Computed values

NiAl2 (No. 164), under uniaxial strain of -0.8% in the [0001] direction
functional: rev-vdW-DF2
density of states within about 0.2 eV of the Fermi level: 0.421 states/eV per atom

PbSe, sheet, -1.2% biaxial strain in its plane
functional: HSEsol
computed smallest direct gap: 1.690 eV